Computed values

formula & symmetry & system & functional & remark & surface energy [J/m²] \\
\hline
NiZnAl4 & P4/mmm & (001) surface, no spin & r²SCAN & - & 1.4 \\
nickel beryllium silicide (Ni2Be3Si) & P3m1 & (01-11) surface, no spin & r²SCAN & - & 1.9 \\
Hf-Co-Ir-Bi compound Hf3CoIr2Bi3 & Imm2 & (100) surface, no spin & r²SCAN & - & 1.5 \\
HgGaAlGeP4 & P21 & (30-2) surface & r²SCAN & - & 0.7 \\
yttrium indium telluride (Y3InTe6) & I41/amd & (001) surface & r²SCAN & - & 0.3 \\
strontium copper arsenide (SrCu4As3) & P4/mmm & (113) surface & r²SCAN & - & 0.6 \\
CuAl2AsSe2 & I-4m2 & (001) surface & r²SCAN & may be polar & 1.2 \\
vanadium technetium silicide (VTc2Si) & P4/mmm & (001) surface & GGA-PBEsol & - & 2.7 \\
Tb-Re-Co compound TbReCo & Cmcm & (010) surface & r²SCAN & - & 1.9 \\
Ac-Zn-In compound AcZnIn & P63mc & (10-13) surface & r2SCAN+rVV10 & - & 1.1 \\
Pb5Ti5O14 & P1 & (101) surface & r2SCAN+U & - & 0.8 \\
YGeO2(AsO4) & P21/m & (101) surface & r²SCAN & - & 0.8 \\